DFT results

ordered Ge$_{0.625}$Si$_{0.375}$ (space group #160), uniaxial [11-20] strain of -1.2% by GFN1-xTB (tight binding) => lowest zone-center optical phonon frequency (negative if imaginary) 48.01 cm-1
Li$_{6}$S$_{2}$Se (space group #139) by PBEsol+U => lowest zone-center optical phonon frequency (negative if imaginary) 118.0 cm-1
Ga$_{2}$AlP$_{2}$Sb (space group #119) by PBEsol+D3(BJ) => lowest zone-center optical phonon frequency (negative if imaginary) 59.03 cm-1
Sr$_{2}$Ir$_{2}$AlSi (space group #99) by HSE12 => lowest zone-center optical phonon frequency (negative if imaginary) 105.9 cm-1
Li3AsSe4 (space group P-43m) by SevenNet-0 (machine-learned potential) => lowest zone-center optical phonon frequency (negative if imaginary) 59.12 cm-1
CaAgSeBr (space group #166), with the lattice vectors of CaAgSeI by DFT (LDA) => lowest zone-center optical phonon frequency (negative if imaginary) 30.80 cm-1
Na$_{3}$TaSe$_{4}$ (space group #121) by DFT (r2SCAN) => lowest zone-center optical phonon frequency (negative if imaginary) 34.05 cm-1, orientationally averaged electronic relative permittivity ε$_{r}$,∞ 3.594, polarization-averaged long-wavelength refractive index 1.896, birefringence (n$_{e}$ − n$_{o}$) -0.015
ordered RbCl$_{0.25}$Br$_{0.75}$ (space group #221), uniaxial [110] strain of +1.2% by PBEsol+D3(BJ) => lowest zone-center optical phonon frequency (negative if imaginary) 29.13 cm-1
Li2HfBr6 (space group P-31m) by rVV10 => lowest zone-center optical phonon frequency (negative if imaginary) 60.64 cm-1
Nb$_{2}$Co (space group #140), under biaxial strain of +3% in the (110) plane by hybrid DFT (HSE06) => lowest zone-center optical phonon frequency (negative if imaginary) 127.2 cm-1
Ti4NbCu3 (space group P4/mmm) by MACE-MPA-0 (machine-learned potential) => lowest zone-center optical phonon frequency (negative if imaginary) 79.10 cm-1
ZnMoN$_{2}$ (space group #194), under biaxial strain of -0.75% in the (10-10) plane by PET-MAD-S 1.6+D3(BJ) (machine-learned potential) => lowest zone-center optical phonon frequency (negative if imaginary) 81.27 cm-1
TiSi$_{3}$C$_{4}$ (space group #38), under biaxial strain of +2% in the (001) plane by DFT-PBEsol => lowest zone-center optical phonon frequency (negative if imaginary) 194.5 cm-1, mean phonon thermal conductivity κ$_{ph}$ at a temperature of 300 K 113.2 W/m·K, isotopically pure lattice thermal conductivity κ$_{pure}$ at room temperature, averaged over x, y and z 124.4 W/m·K
stannite Cu$_{2}$CdGeTe$_{4}$, uniaxial [001] strain of -0.8% by DFT (r2SCAN) => lowest zone-center optical phonon frequency (negative if imaginary) 43.53 cm-1
V$_{2}$Fe (space group #164) by DFT-PBEsol => lowest zone-center optical phonon frequency (negative if imaginary) 240.7 cm-1
CsCl-type CoGa, under biaxial strain of +2% in the (111) plane by MACE-MPA-0 (machine-learned potential) => lowest zone-center optical phonon frequency (negative if imaginary) 178.0 cm-1
ordered LaIn$_{0.5}$Ga$_{0.5}$ (space group #123) by DFT (r2SCAN) => lowest zone-center optical phonon frequency (negative if imaginary) 73.11 cm-1
MgTiSiO$_{5}$ (space group #9) by DFT (r2SCAN) => lowest zone-center optical phonon frequency (negative if imaginary) 85.81 cm-1, orientationally averaged electronic relative permittivity ε$_{r}$,∞ 3.903, polarization-averaged long-wavelength refractive index 1.976
LiSr2CuO4 (space group P4/mmm) by DFT-PBEsol => lowest zone-center optical phonon frequency (negative if imaginary) 109.6 cm-1
ordered ScTe$_{0.5}$Se$_{0.5}$ (space group #160) by PET-OMat-S (machine-learned potential) => lowest zone-center optical phonon frequency (negative if imaginary) 116.6 cm-1
ordered Sc$_{0.25}$Ga$_{0.25}$Al$_{0.5}$N (space group #160) by DFT-PBEsol => lowest zone-center optical phonon frequency (negative if imaginary) 76.94 cm-1, orientationally averaged electronic relative permittivity ε$_{r}$,∞ 5.690, polarization-averaged long-wavelength refractive index 2.385, birefringence (n$_{e}$ − n$_{o}$) -0.034
NaAl$_{2}$S$_{3}$I (space group #8), -2.25% (001) biaxial strain, out-of-plane dimension fixed by DFT (r2SCAN) => lowest zone-center optical phonon frequency (negative if imaginary) 40.24 cm-1, orientationally averaged electronic relative permittivity ε$_{r}$,∞ 3.798, polarization-averaged long-wavelength refractive index 1.949
ordered Hf$_{0.5}$Zr$_{0.5}$GeAs (space group #99) by MACE-MPA-0 (machine-learned potential) => lowest zone-center optical phonon frequency (negative if imaginary) 80.63 cm-1
RbMgSbCl$_{6}$ (space group #149), with the lattice vectors of RbMgSbBr$_{6}$ by DFT (r2SCAN) => lowest zone-center optical phonon frequency (negative if imaginary) 19.44 cm-1, orientationally averaged electronic relative permittivity ε$_{r}$,∞ 2.622, polarization-averaged long-wavelength refractive index 1.619, birefringence (n$_{e}$ − n$_{o}$) -0.167